Computed values

α-AlF3(01-12) at its sixfold site, reaction Al* + 3 F* + 2 SiI4(g) → Al vacancy + AlFI2(g) + 2 SiFI3(g) at a top Al atom (originally bonded to 6 F), 1.92 nm² cell; HSE06-D3(BJ)//r2SCAN+rVV10 (remark: r2SCAN+rVV10 missed its lab check on which materials etch); overall reaction energy, normalised to the number of atoms removed 4.96 eV
antipolar orthorhombic (Pbca) Hf0.5Zr0.5O2 with Sr on 3.12% of the cation sites and compensating vacancies on 1.56% of the O sites, clamped to the polar phase's (111) plane at +2% biaxial strain, in its own lowest orientation, one quasi-random Zr16Hf15SrO63 cell; HSE06 on r2SCAN+rVV10 geometries (remark: not checked against measurements); calculated band gap (counting any defect levels) 5.44 eV
hafnium silicate (HfSiO4) (I41/amd), F(O)–N(O), charge +1, spin 1/2, about Cs symmetry, nucleus: N with 1 Si at 1.74 Å and 2 Hf at 2.19 to 2.28 Å, part of the defect and with the most spin; r2SCAN on HSE06 geometries (remark: in a test radical the isotropic part was over 25% off the all-electron value); ¹⁴N isotropic hyperfine coupling constant 48.3 MHz; axial part b of the ¹⁴N hyperfine interaction (A∥ = a_iso + 2b) 38.9 MHz
single W adatom on Mo(110) with 0.25 ML Ge substituted into the top layer; RPBE (remark: the same calculation in r2SCAN+rVV10 missed its lab check on metal adatoms; the added element's arrangement is assumed); energy of adsorption from the free atom (negative for stable adsorption) -5.223 eV
amorphous SiO2 surface carrying 4.1 × 10¹⁴ OH/cm², band of the bend of OH bonded to Si (mixed with the Si-O stretch of OH bonded to Si; motion of the slab's own bonds; the highest in wavenumber of 3 such; one mode per cell) at the reacting site before the step O-H* + O-MoOCl3* → (O)2MoOCl2* + HCl (earlier: MoOCl4 binds at O-H and loses Cl as HCl), slab model with a cell area of 1.5 nm²; r2SCAN+rVV10 (remark: one small patch, and a learned potential made the glass); fraction of the band's vibrational character from the assigned motion 46 %
silicon carbide (SiC) (P63mc), cleavage on the (0001) plane, 6H, interlayer spacing 1.89 Å at the cut, complementary Si- and C-terminated faces; r2SCAN meta-GGA (remark: may depend on the slab's thickness); maximum atomic moment m_max in the large-separation limit of rigid cleavage 0.45 Bohr magnetons
the reaction SiCl4* → SiCl3* + Cl* on Co/Si-terminated CoSi(100) precovered with 2.6 acac per nm², 1.56 nm² cell, acac: acetylacetonate; r2SCAN+rVV10//rev-vdW-DF2 (remark: the same calculation in rev-vdW-DF2 missed its lab check on clean surfaces' barriers; the slab's lower magnetic state isn't used; it binds differently on the clean surface; the clean surface's cell may differ in width); ETS(covered) − ETS(clean), both relative to the gas phase 1.40 eV
clean Cu(111) surface, surface Cu atom (bonded to 9 Cu, and to Ge of the adsorbate; level with the adsorbate-free surface's top heavy atom) beside the adsorbed product of the step GeH4 → GeH3* + H*, adsorbed at an areal density of 1.14/nm²; RPBE ΔSCF on r2SCAN+rVV10 geometries (remark: its lab check passed, but had no case like this; the product may have lower forms); BE(Cu 2p3/2) relative to the Fermi edge with single-line experimental calibration 932.89 eV; Cu 2p3/2 binding energy shift relative to the substrate peak 0.08 eV
HfO2(001) (monoclinic, fluorinated, bridging F: 7.6 nm⁻²), C atom (in C2H5O; bonded to 3 H and C) of reacted Si(OEt)4 (split into C6H15O3Si (on Hf and O) and C2H5O (on Hf)), adsorbed at an areal density of 0.95/nm²; r2SCAN ΔSCF on r2SCAN+rVV10 geometries (remark: not checked against measurements; one of several forms of this termination; the surface is metastable, as it has a lower form; other products may be lower); C 1s binding energy shift vs. C bonded to 3 H and C in gas-phase TEOS -0.25 eV; initial-state part of the C 1s shift (relative to C bonded to 3 H and C in gaseous Si(OEt)4) 0.79 eV; final-state (screening) part of the C 1s shift (relative to C bonded to 3 H and C in gaseous Si(OEt)4) -1.04 eV
monoclinic zirconia (P21/c), Mg(Zr) center, M_tot = 0 μ_B at q = 0, M_tot = 1 μ_B at q = -1; DD-r2SCAN (remark: one charge is never the lowest (negative U); the host also self-traps holes; such values missed their lab check); E_abs for hole photoemission to the valence band from q = 0 (vertical) 5.90 eV
β-silicon nitride (P63/m), Hf(Si)–Mg(Si), ground-state configuration in each charge state; DD-r2SCAN (remark: not checked against measurements); (2-/1-) CTL above the VBM 2.16 eV; pressure coefficient of the (-1/-2) transition level relative to the valence band maximum 7 meV/GPa; ∂(E_CBM − ε(-1/-2))/∂P 7 meV/GPa
β-Ga2O3 (C2/m), Hf on Ga's site next to interstitial O, charge +1, on the Ga site with 6 O at 1.94 to 2.07 Å and the O site with 3 Ga at 1.84 to 1.94 Å, atom: O with 1 O at 1.54 Å, 1 Ga at 2.05 Å and 1 Hf at 2.12 Å, part of the defect; r2SCAN ΔSCF (remark: such values missed their lab check); O 1s core-level shift with respect to the site-averaged pristine bulk value 1.87 eV; initial-state term of ΔEB(O 1s) (reference: mean over O sites in the perfect lattice) 2.26 eV; final-state relaxation contribution to the O 1s BE shift from the perfect-lattice O site average -0.39 eV
corundum (alumina), Ge(Al)–Ge(Al), charge 0, atom: Ge with 6 O at 1.90 to 1.91 Å, part of the defect; PBEsol ΔSCF on r2SCAN geometries (remark: such values missed their lab check; less sure, as charge may have moved towards the hole); Ge 2p core-level shift with respect to Ge_Al in the +1 charge state -0.70 eV
vacancy-compensated Ca-doped Hf0.75Zr0.25O2 (monoclinic, P21/c) with 3.12% Ca on cation sites and 1.56% vacancies on O sites, zero stress, one Hf23Zr8CaO63 special quasirandom structure (SQS); DFT-LDA (remark: not checked against measurements); shortest lattice parameter of the pseudocubic cell 5.070 Å; length of the middle pseudocubic axis 5.154 Å; longest pseudocubic lattice constant 5.234 Å
gas-phase silylation Ni(Me-amd)2 + Si2H6 → Ni(Me-amd)(SiH3) + SiH3N(C(CH3)(NCH3))(CH3), Me-amd: N,N'-dimethylacetamidinate; r2SCAN-D4//ωB97X-D3(BJ) (remark: not checked against measurements; spin-contaminated; a far lower saddle may exist); singlet TS enthalpy at 298 K with respect to the isolated reactants (step 1 of 2) 31.3 kJ/mol
polar Pca2₁ phase of HfO2 with 6.25 cat.% K and compensating vacancies on 4.69% of O sites, zero stress, one Hf30K2O61 special quasirandom structure (SQS); r2SCAN+rVV10 (remark: the polar phase is strongly distorted); volume per cation 33.44 Å³; average anion off-centring along the polar direction, relative to the fluorite sites 0.251 Å